{"compound": "rhombohedral CuCaF6", "space_group": "R-3, #148", "system": "(0001) biaxial strain, ε = -1.6%", "method": "r²SCAN", "density ρ [g/cm^3]": 3.576, "mean distance to the closest neighbouring atom [Å]": 1.875, "shortest Cu–neighbor distance in the first coordination shell [Å]": 1.817, "longest Cu bond length in the first coordination shell [Å]": 1.817}
{"compound": "Cs5NaH4F2", "space_group": "Cmmm", "method": "r²SCAN", "density ρ [g/cm^3]": 3.553, "mean distance to the closest neighbouring atom [Å]": 2.740, "unit-cell edge length a [Å]": 6.101, "b [Å]": 18.33, "lattice parameter c [Å]": 6.096, "mean bond length at the Cs site for 6-fold coordination [Å]": 3.126}
{"compound": "hexagonal Zn3Rh2Y", "space_group": "P6/mmm, #191", "method": "r²SCAN", "density ρ [g/cm^3]": 8.237, "mean distance to the closest neighbouring atom [Å]": 2.645, "unit-cell edge length a [Å]": 5.250, "lattice parameter c [Å]": 4.145, "mean bond length between the Rh site and its 6 nearest neighbours [Å]": 2.568}
{"compound": "trigonal TlCaO6Cl", "space_group": "P312, #149", "method": "r²SCAN", "density ρ [g/cm^3]": 5.462, "mean distance to the closest neighbouring atom [Å]": 1.828, "unit-cell edge length a [Å]": 5.248, "lattice parameter c [Å]": 4.792, "mean bond length between the Cl site and its 6 nearest neighbours [Å]": 1.689}